[DFT-r2SCAN] amorphous oxide of Ga and Zn in the atomic ratio 2:1, O atom (bonded to 2 Ga and 1 Zn at 1.82 to 2.05 Å), pristine, quenched model 6 (remark: such values missed their lab check; a learned potential made the glass): ¹⁷O quadrupolar coupling constant C_Q = -4.91 MHz, EFG asymmetry parameter η = 0.89
[harmonic transition-state theory on r2SCAN+rVV10//rev-vdW-DF2] reaction MoH2Cp2* → MoHCp2* + H* on Mo/Si-terminated tetragonal MoSi2(110) (remark: the same calculation in rev-vdW-DF2 missed its lab check on barriers): log10 of the forward rate coefficient in s⁻¹ at 200 °C = 9.3, log10 of the forward rate coefficient in s⁻¹ at 300 °C = 10.0, log10 of the forward rate coefficient in s⁻¹ at 400 °C = 10.5, lg(k_rev/s⁻¹) at 300 °C, site-normalised, unit coverages = 12.5, log10 of the reaction probability per incident gas molecule at 300 °C = 0.0
[HISS + one-dimensional multiphonon theory with HSE06 coupling] 3C-GaP, Ag_Ga, net magnetization 3 μB (q = +1), 2 μB (q = 0) (remark: the spin is unsure; such values missed their lab check badly, and real capture can be far faster): direct MPE hole capture cross section at room temperature (initial charge 0) = 2.1e-14 cm²
[ωB97X-D3(BJ)] gas-phase proton-transfer reaction CoCl₂ + H₂O₂ → Co(OOH)Cl + HCl: change in entropy from reactants to products at 298 K and 1 bar = 7.0 J/(mol K), ΔZPE of reaction = -11.4 kJ mol⁻¹
[HSE06-D3(BJ)//r2SCAN+rVV10 with a CCSD(T) cluster correction] low-cristobalite SiO₂(101) carrying 4.9 single (Q³) SiOH groups per 100 Å², reaction O-GaMe2* + AcOH → O-GaMe(OAc)* + CH4 (co-reactant's ligand exchange; following O-H* + GaMe3 → O-GaMe2* + CH4; the grafted Ga is bonded to one O and one OH of the surface), computational cell spanning 1.63 nm^2 (remark: not checked against measurements; includes a rearrangement after desorption): desorption energy of the gas-phase product = -0.18 eV
[r2SCAN+rVV10] hydroxylated monoclinic HfO2(-111), with 2.3 terminal OH and 2.3 bridging OH per nm², band of the C-C stretch of CH3 bonded to C (mixed with the rock of CH3 bonded to C; skeletal bend at S bonded to C and two Hf; the higher in wavenumber of 2 such; one mode per cell) at the reacting site after the step OH* + EtSH → SEt* + H2O, 1.3 nm² cell (remark: the product may have lower forms): average length of the stretching bonds = 1.519 Å, Cartesian interatomic force constant along the bond = 18.8 eV/Å², fraction of the band's vibrational character from the assigned motion = 49 %
[r2SCAN+rVV10] S-covered Ir(100) at a coverage of 0.9 S atoms/nm², starting from the clean surface, in-plane supercell area: 1.18 nm2 (remark: from a provisional projection): initial-state average ICOHP of the back bonds to Ir left unbroken, for surface Ir that gains 1 added S neighbours = -1.62 eV, mean ICOHP per intact Ir–Ir back bond in the modified surface, surface Ir carrying 1 added S = -1.47 eV
[DFT-HSE06] extra O atom at an interstitial site near the amorphous La₂O₃/amorphous SiO₂ interface, 2.0 Å into the amorphous SiO2 from interface 1, bonded to 1 La + 1 O + 1 Si at charge 0, bonded to 2 Si at charge -2 (remark: one site in one model): total spin magnetic moment (q = 0) = 0.00 μ_B, nearest-neighbour distance of the O atom (O–O), q = 0 = 1.444 Å, net atomic charge on the O atom from IAO population analysis, charge state 0 = -0.48 e